According to PET-MAD-S 1.6 (machine-learned potential), orthorhombic Ga6AsSb5 (Pmm2, no. 25) has a lowest optical phonon at the zone centre (negative if imaginary) of 44.74 cm⁻¹, a mean lattice thermal conductivity at 300 K of 20.71 W/(m K) and a mean lattice thermal conductivity at 300 K with a single isotope of each element of 21.03 W/(m K).